When L12 ScAl$_3$ (r2SCAN lattice parameters and atomic positions) is calculated with r2SCAN + Boltzmann transport with a constant mean free path (remark: this method missed its lab check; the bands' parts of the mean Hall coefficient nearly cancel, so unequal scattering could change even its sign), the apparent charge-carrier density from the modulus of the mean Hall constant at 295 K is 25.0 ×10²² cm⁻³ and the Hall mobility per nm of mean free path at 295 K is 0.190 cm²/(V s). When the reaction CHF$_2$CN⁺(g) → CF$_2$CN⁺(g) + H(g) (parent molecule: difluoroacetonitrile) is calculated with ωB97M-V//ωB97X-D3(BJ) (remark: not checked against measurements), the ΔE$_{diss}$(0 K) is 0.51 eV. We ran r2SCAN meta-GGA on an O atom (bonded to 2 In and 2 Zn; 2.95 Å from the defect) at interstitial H (charge -1; as H on metal; nearest metals Zn at 1.7 Å, In at 1.8 Å, Zn at 3.0 Å, In at 3.2 Å and In at 3.3 Å) in amorphous In-Zn oxide (In:Zn = 2:1) (remark: such values missed their lab check; a learned potential made the glass; usually not the lowest form at this charge; the sign means little, as η is near 1) and found that its ¹⁷O quadrupole coupling C_Q (eQV_zz/h) is -1.67 MHz and its η (EFG) is 0.95. We ran r2SCAN meta-GGA on oxygen vacancy (V_O) close to the interface between amorphous Al$_2$O$_3$ and amorphous In$_3$GaZn$_2$O$_8$ (interface 1, depth 0.4 Å into a-Al$_2$O$_3$, 3 aluminum neighbors) (remark: one site in one model; shallow levels aren't counted; a lower structure may be missing) and found that its thermodynamically stable charge state for all Fermi levels in the gap of amorphous In$_3$GaZn$_2$O$_8$ is 2 e.